DFT results

PBEsol on HSE06 geometries gives the model's 14 O atoms bonded to two Zr and one Al in the amorphous ZrO2 in a stack of amorphous ZrO2 on amorphous Al2O3 (remark: atoms' shifts narrowly missed their lab check; one small model of the interface) a mean initial-state O 1s BE shift vs. the mean line inside the a-ZrO$_2$ of -0.15 eV, a lowest initial-state contribution to the oxygen 1s chemical shift from the mean peak position inside the amorphous ZrO$_2$ of -0.50 eV and a highest initial-state O 1s binding energy shift with respect to the average inside the a-ZrO$_2$ of 0.01 eV.
HSE06-D3(BJ)//r²SCAN+rVV10 gives the reaction O-H* + Hf(OiPr)4 → O-Hf(OiPr)3* + iPrOH (Hf(OiPr)4 = tetraisopropoxohafnium) at a full inhibitor layer of (dimethylamino)trimethylsilane (bound by SiMe3(NMe2) + H* → SiC3H9* + C2H7N; 2.8 per nm²) on amorphous SiO2 with 4.1 OH per nm² (1.45 nm² cell) (remark: not checked against measurements; one patch of a glass that a learned potential made; the slab has a lower form) a ΔE$_{TS}$ (vs. separated reactants) of 0.53 eV, an E$_a$ from the adsorbed state of 1.44 eV, a shift of the transition-state energy by the inhibitor, inhibited less uninhibited surface, each at its best site of 1.88 eV, a reaction energy with the products still adsorbed, referenced to the separated reactants of 0.38 eV and a reaction energy from the separated reactants to the separated products of 0.44 eV.
r²SCAN+rVV10 predicts that a C atom (in C2H6N; bonded to 3 H and N; 2.1 Å above the adsorbate-free surface's top heavy atom) of reacted Sn(NMe2)4 (split into C6H18N3Sn (on Si) and C2H6N (on Si)) on bare Si(100), with buckled dimers (p(2×2)) (coverage 0.85 per nm²) (remark: other products may be lower) has a min. C-H bond distance of 1.09 Å, a maximum bond distance r$_{max}$(C–H) of 1.10 Å and a bonded C–N distance of 1.45 Å.
RPBE ΔSCF on r²SCAN+rVV10 geometries predicts that an N atom (bonded to 2 C and Zr, and to Al of the surface) of intact adsorbed ZrCp(NMe2)3 on bare RuAl(110) (coverage 1.00 per nm²) (remark: its lab check passed, but had no case like this) has an E$_B$(N 1s) (E$_F$ = 0, calibrated to one experimental line) of 398.43 eV.
one-shot HSE06 on r²SCAN+rVV10 orbitals and geometries gives a free-standing HfO$_2$ slab (parent phase: monoclinic P21/c, orientation: (010), cation layers: 6) (uncovered surfaces) (remark: not checked against measurements; the k-mesh can miss a band edge) an electron affinity from the bulk CBM, averaged over both surfaces of 3.25 eV.
transition-state theory on rev-vdW-DF2//r²SCAN+rVV10 gives the etch step (*N)Si(OH)3 + HF(g) → *NH + SiF(OH)3(g) (HF breaking the last Si-N back bond; once the site has reacted with 2 H2O) on β-Si$_3$N$_4$(0001) with 6.0 × 10^14 cm⁻² NH$_2$ and 6.0 × 10^14 cm⁻² NH (1.50 nm² supercell) (remark: r2SCAN+rVV10 missed its lab check on barriers; a higher saddle may lie on the way; a lower path may exist) a lg(r/s⁻¹) per free surface site at 250 °C, starting from the gas at a pressure of 1 Torr of -2.3, a lg(r/s⁻¹) per free surface site at 600 °C, starting from the gas at a pressure of 1 Torr of -0.4, a log10 of the first-order rate constant in s⁻¹ for reaction of the adsorbed reactant at 25 °C of -10.9, a log10 of the first-order rate constant in s⁻¹ for reaction of the adsorbed reactant at 250 °C of -0.6 and a log10 of the first-order rate constant in s⁻¹ for reaction of the adsorbed reactant at 600 °C of 4.8.
rev-vdW-DF2 predicts that CHNH$_2$(ads) on nitrogen-terminated ε-TaN(10-11) (remark: this method missed its lab check) has a formation energy (gas-phase references: CH$_4$, NH$_3$, H$_2$) of -0.19 eV.
HSE06 + Boltzmann transport with a constant relaxation time predicts that 6H-CaAlSi (r2SCAN-relaxed structure) (remark: the same calculation in r2SCAN missed its lab check on Hall coefficients for a constant mean free path; the mean Hall coefficient's sign depends on the scattering that is assumed; so anisotropic that a polycrystal's value can lie far from the mean) has an ordinary low-field Hall coefficient R$_H$ for B ∥ a at 295 K (negative for electrons) of 2.11 ×10⁻¹⁰ m³/C, an ordinary weak-field Hall coefficient at 295 K with the field along the c axis (negative for electron-like carriers) of -0.399 ×10⁻¹⁰ m³/C and a low-field ordinary Hall constant at 295 K, averaged over field directions (positive if hole-like) of 1.27 ×10⁻¹⁰ m³/C.
a mean-field microkinetic model on optB88-vdW//rev-vdW-DF2 (worse than guessing on published processes) predicts that thermal atomic layer deposition of NiSi$_2$ by sequential exposure of the Si-terminated NiSi$_2$(111) surface to Ni(Me-amd)2 and SiH$_3$CH$_3$ (doses: 10 Pa for 2 s then 100 Pa for 10 s, with 5 s purges, Me-amd: N,N'-dimethylacetamidinate) (remark: this model missed its lab check; growth from the precursor alone may be false; the precursor already loosens a ligand as it lands; the model has no sink for the precursor's carbon, so any that stays limits growth; saturation is unsure, as dense layers rebuild the surface; no growth of NiSi2, with solid C favoured; that may be false, as this functional puts deposition too far uphill; not yet steady) has a net growth per cycle (GPC) of Ni at 200 °C of 0.14 atoms/nm² and a net growth per cycle (GPC) of Si at 200 °C of 0.067 atoms/nm².
ωB97X-D3(BJ) gives the product complex of the gas-phase reaction NH3 + Si(OH)3(Si(OH)3) → SiH(OH)3 + Si(OH)3(NH2) (singlet; second reactant: a molecular model of an oxygen vacancy, which is an Si-Si bond; surface modeled: silica) a S$_{rel}$ (298 K, 1 bar, separated reactants as zero) of -152.8 J/(mol K) and a total Hirshfeld charge of the reactant 1 fragment of -0.10 e.
r²SCAN+rVV10 gives initially bare α-Al2O3(0001), after replacing 0.7 O per nm² by 2 F each (1.37 nm² cell) an E$_{vac}$(modified) − E$_{vac}$(unmodified), each relative to the potential deep in the slab of 0.56 eV.
RPBE on rescaled r²SCAN geometries predicts that a free-standing 0.5 nm thick (100) film of Ta in Im-3m (3 atomic layers) has a DOS at E$_F$ of 0.874 states/(eV atom).
r2SCAN meta-GGA gives a substitutional Ba atom ($\mathrm{Ba_{C}}$) in cubic diamond (C) a net atomic charge of Ba from Bader analysis, defect charge state +2 of 1.37 e, a net atomic charge of Ba from Bader analysis, defect charge state +1 of 1.31 e, a net atomic charge of Ba from Bader analysis, defect charge state 0 of 1.30 e, a net atomic charge of Ba from Bader analysis, defect charge state -1 of 1.19 e and a net atomic charge of Ba from Bader analysis, defect charge state -2 of 1.12 e.
ωB97M-V/C-PCM//B3LYP-D4 predicts that the reaction [Al(OH)$_3$–OSi(OH)$_3$]⁻(aq) + HF(aq) (Al–O cleavage, Al silicate cluster model) (plus 3 explicit H2O, etchant conc. 1 M, route beginning with attachment of the incoming group to the metal) (remark: this method missed its lab check; includes the metal's uptake of water; the metal may hold too few waters; forms with a further bridge, which can be much lower, were left out) has a ΔG(separated reactants → reactant complex) at 25 °C of -9.0 kJ mol⁻¹, a G(TS1) − G(separated reactants) for Al–F formation at 25 °C of 26.1 kJ mol⁻¹, a ΔG(INT1) at 25 °C relative to separated reactants (scissile bond intact, incoming non-water ligand coordinated to the metal) of -51.9 kJ mol⁻¹, a free energy at 25 °C of the second activated complex (2 hydrogen transfers) relative to the sum of the individual reactant free energies of 14.5 kJ mol⁻¹, a Gibbs energy of the 2nd intermediate with respect to the infinitely separated reactants at 25 °C (bond retained, new group other than water coordinated to the metal) of -10.3 kJ mol⁻¹ and a Gibbs energy ΔG of the post-reactive complex relative to the reactants at infinite separation (25 °C) of -27.4 kJ mol⁻¹.
PBE0-D3(BJ) predicts that the gas-phase reaction SiF3(OMe) → SiHF3 + HCHO (remark: not checked against measurements) has an enthalpy of activation at 298 K (one step) of 326.4 kJ mol⁻¹ and a S$_{TS}$ − S$_{reactants}$ at 298 K and 1 bar, single step of -13 J/(mol K).
r2SCAN meta-GGA predicts that O in an interstitial position ($\mathrm{O_{i}}$) in hexagonal Ru in P6$_3$/mmc (ground-state site, O–Ru coordination number 4, oxygen uptake from H$_2$O with H$_2$ evolution) (remark: this method missed its lab check on heats of solution) has a dissolution energy neglecting zero-point vibrations of 3.64 eV and a dissolution energy including zero-point vibrational energy of 3.46 eV.
ωB97M-V/SMD//B3LYP-D4 gives the wet-etch step in which aqueous HF$_2$⁻ and NH$_4$⁺ together break the Si-O bond of the SiO$_2$ model Si(OH)$_2$F-OSiH$_3$ (3 additional explicit water molecules, 1 M preassociated etchant, associative pathway) (remark: this method missed its lab check) a ΔG(separated reactants → reactant complex) at 25 °C of 8.2 kJ mol⁻¹, a relative Gibbs energy of TS1 (Si-F bond forming and H transfer, 25 °C, separated reactants taken as zero) of 28.4 kJ mol⁻¹, a ΔG of the adduct intermediate with respect to the separate reactants at 25 °C of 14.0 kJ mol⁻¹, a ΔG‡ of the second TS (Si–O scission with H transfer, 25 °C) measured from the separated reactants of 41.2 kJ mol⁻¹ and a Gibbs energy ΔG of the post-reactive complex relative to the reactants at infinite separation (25 °C) of -1.6 kJ mol⁻¹.
PBEsol ΔSCF on HSE06 geometries predicts that a C atom (bonded to 2 H at 1.08 to 1.10 Å and 2 Si at 1.94 to 1.98 Å; bonded to the added H; 0.7 Å into the amorphous SiO2 from the interface at the Si face (0001) of 4H-SiC) at interstitial H (charge +1; 1.6 Å into the amorphous SiO2 from the interface at the Si face (0001) of 4H-SiC) in a stack of nitrided SiO$_2$ film on the polar 4H-SiC surfaces (remark: atoms' shifts narrowly missed their lab check; one small model of the interface) has a C 1s chemical shift relative to the same atom in the absence of the defect of 0.35 eV, an initial-state contribution to the C 1s core-level shift relative to the same atom without the defect of -0.14 eV and a final-state term of ΔE$_B$(C 1s) relative to the same atom in the defect-free model of 0.49 eV.
PBE0-D3(BJ)//ωB97X-D3(BJ) predicts that the gas-phase dissociative electron attachment e⁻ + BF3(SMe2) → BF2(SMe2) + F⁻ (remark: not checked against measurements) has a thermodynamic threshold energy at 0 K of 3.74 eV.
r2SCAN meta-GGA predicts that a Ge-centred dangling bond with Si₂Ge back-bonds near the SiO$_2$/Si$_{0.75}$Ge$_{0.25}$(001) interface with Si$_{0.75}$Ge$_{0.25}$ at its own relaxed lattice constant (0.9 Å into the Si0.75Ge0.25 from interface 1, total charge 0, reaction: Ge• + H2 → Ge-H + H) (remark: one path at one site in one model; the released atom ends up bonded, not free; an end point may not be fully relaxed; only H's modes are counted; the same calculation in HSE06 missed its lab check) has a ΔE$_{ZPE}$‡ (forward, H) of -0.095 eV, a ZPE correction to E$_a$,fwd with D in place of H of -0.067 eV, a ΔE$_{ZPE}$,rev (H) of -0.109 eV, a zero-point energy correction to the reverse barrier for deuterium of -0.077 eV, a ZPE correction to the reaction energy (H) of 0.014 eV and a ZPE correction to the reaction energy (D) of 0.010 eV.
transition-state theory on r²SCAN+rVV10 with PBEsol's prefactor predicts that an isolated Mo adatom on strained Rh(111) (in-plane ε$_{xx}$ = ε$_{yy}$ = −1.5%) (remark: not checked against measurements; the slab's magnetism may be an artefact) has a per-path rate constant for hopping in the lowest-barrier direction at 25 °C of 510000 s⁻¹, a per-path rate constant for hopping in the lowest-barrier direction at 100 °C of 1.2e+07 s⁻¹, a per-path rate constant for hopping in the lowest-barrier direction at 250 °C of 4.4e+08 s⁻¹ and a per-path rate constant for hopping in the lowest-barrier direction at 400 °C of 3.3e+09 s⁻¹.
optB88-vdW//rev-vdW-DF2 gives SiI$_2$ adsorbed on Si-terminated PtSi(011) (axes b < a < c) (remark: the same calculation in rev-vdW-DF2 missed its lab check) an adsorption energy (negative values indicate binding) of -2.32 eV and a formation energy (gas-phase references: HI, SiH$_4$, H$_2$) of -2.44 eV.
PBEsol on r²SCAN geometries predicts that Ru diffusion via vacancies in hexagonal HfB$_2$ (hafnium boride) in P6/mmm (substitutional on the Hf site, paired with V_Hf) (remark: not checked against measurements; may not be converged with the cell's size) has a solute–vacancy binding enthalpy at 0 K (positive when the pair is bound) of 0.65 eV.
transition-state theory with Eckart tunneling on PBE0-D3(BJ)//ωB97X-D3(BJ) predicts that the gas-phase abstraction Al(CH3CH(CH3)O)(CH3)2 + OH → Al(CH3CH(CH2)O)(CH3)2 + H2O (remark: in ωB97M-V at 300 °C it's limited by collisions, so only an upper bound; overstated, as the saddle lies below the reactants; the pair may be trapped as a complex) has a common logarithm of the high-pressure limiting rate coefficient in cm³ molecule⁻¹ s⁻¹ at 100 °C of -9.2, a common logarithm of the high-pressure limiting rate coefficient in cm³ molecule⁻¹ s⁻¹ at 200 °C of -9.2, a common logarithm of the high-pressure limiting rate coefficient in cm³ molecule⁻¹ s⁻¹ at 300 °C of -9.1 and a common logarithm of the high-pressure limiting rate coefficient in cm³ molecule⁻¹ s⁻¹ at 400 °C of -9.1.